{"formula": "the gas-phase dissociation GeMe2Br2 → GeMe2Br + Br", "xc": "ωB97M-V//ωB97X-D3(BJ)", "remark": "not checked against measurements", "bond strength (BDE, 0 K) [eV]": 3.56}
{"formula": "the gas-phase dissociation MnI(CO)4 → MnI(CO)3 + CO", "xc": "ωB97M-V//ωB97X-D3(BJ)", "remark": "not checked against measurements; a ground state's spin is unsure", "bond strength (BDE, 0 K) [eV]": 1.06}
{"formula": "gas-phase dissociation Hf(MeCp)(NMe2)2 → Hf(NMe2)2 + MeCp", "xc": "r2SCAN-D4//ωB97X-D3(BJ)", "remark": "not checked against measurements", "bond strength (BDE, 0 K) [eV]": 4.30}
{"formula": "gas-phase dissociation GeCl2(NMe2)2 → GeCl(NMe2)2 + Cl", "xc": "ωB97M-V//ωB97X-D3(BJ)", "remark": "not checked against measurements", "bond strength (BDE, 0 K) [eV]": 4.08}
{"formula": "gas-phase CF3CHO fragmenting into CF2CHO and atomic fluorine", "case": "parent molecule: trifluoroacetaldehyde", "xc": "B2GP-PLYP-D3(BJ)//ωB97X-D3(BJ)", "remark": "not checked against measurements", "bond strength (BDE, 0 K) [eV]": 4.81}
{"formula": "gas-phase CHFClI fragmenting into CHFCl and atomic iodine", "xc": "ωB97M-V//ωB97X-D3(BJ)", "remark": "not checked against measurements", "bond strength (BDE, 0 K) [eV]": 2.01}
{"formula": "the gas-phase dissociation AlH2Cl → AlHCl + H", "xc": "PBE0-D3(BJ)//ωB97X-D3(BJ)", "remark": "not checked against measurements", "bond strength (BDE, 0 K) [eV]": 3.34}
{"formula": "the gas-phase dissociation MeOH → OCH3 + H", "case": "parent molecule: methanol", "xc": "CCSD(T)//ωB97X-D3(BJ)", "remark": "not checked against measurements", "bond strength (BDE, 0 K) [eV]": 4.44}